gaseous SiMeF2⁺, singlet, cation of: difluoro(methyl)silicon; ωB97X-D3(BJ); Si–C distance: 1.803 Å; central atom–ligand distance d(Si–F): 1.539 Å; θ(C–Si–F): 123 degrees; F–Si–F valence angle: 114 degrees
second transition state in the aqueous cleavage of the Si-C bond of SiF3-CH(SiH3)2 (a cluster model of SiC or SiCO) by F⁻, 3 further explicit waters, etchant at 1 mol/L, associative path; at this point: Si-C breaks and H transfer; B3LYP-D4/C-PCM; Si–C_LG distance (LG: leaving group): 2.448 Å; modulus of the imaginary frequency ωi: 1054 cm⁻¹